First-principles data

[HSE06-D3(BJ)//r²SCAN+rVV10] amorphous SiO2 with a surface F coverage of 4.1 nm⁻², etch step (*O)2SiF2 + HF(g) → (*O)SiF3 + *OH (HF breaking the Si-O back bond), 1.45 nm² slab cell, reaction at the Si with starting bonds of 1.56 and 1.58 Å to F and 1.60 and 1.61 Å to O, of which the 1.61 Å one is cleaved (remark: one edge is a state of the slab's back; one patch of a glass that a learned potential made; one site of one small amorphous model; the surface is metastable, as it has a lower form): calculated E_gap (thin slab, incl. surface states, before reaction) = 7.63 eV, highest occupied orbital energy of the initial slab on the absolute vacuum scale = -9.82 eV, slab conduction band minimum (CBM) including surface states, relative to vacuum, before reaction = -2.19 eV, calculated thin-slab band gap including surface states at the transition state = 7.60 eV, calculated post-reaction thin-slab bandgap (products adsorbed, surface states included) = 7.63 eV
[HSE06-D3(BJ)//r²SCAN+rVV10] (2×1) Si(100) with one chlorine atom chemisorbed on each atom of the surface dimers, etch step (*Si)2(*SiCl)Si• + CHF3(g) → (*Si)2(*SiCl)SiF + CHF2(g) (the dangling bond taking F from CHF3), 1.18 nm² surface cell (remark: its k-points omit Γ, so the gap may be too wide): calculated E_gap (thin slab, incl. surface states, before reaction) = 1.48 eV, highest occupied orbital energy of the initial slab on the absolute vacuum scale = -6.32 eV, slab conduction band minimum (CBM) including surface states, relative to vacuum, before reaction = -4.84 eV, calculated electronic band gap of the thin slab model at the end of the step, including surface states, with any evolved gas removed = 1.95 eV, highest occupied energy level of the slab relative to vacuum after the reaction step and removal of any gaseous product = -6.61 eV, vacuum-referenced energy of the slab's lowest unoccupied state after reaction and desorption of any volatile product = -4.66 eV